Computed values

Calculations on a sheet of SnGe3O4 with HSE06 (remark: doubtful) yield an ionisation energy of 5.98 eV.
With r²SCAN, we obtain for a sheet of SnO2 an ionisation energy of 8.73 eV.
Calculations on the (100) surface of MgZnF4 (P-421m) (9.5 Å film) with GGA-PBEsol yield an ionisation energy of 8.64 eV.
With r²SCAN, we obtain for the chalcopyrite copper aluminum disulfide(110) surface (7.4 Å thick film) an ionisation energy of 5.62 eV.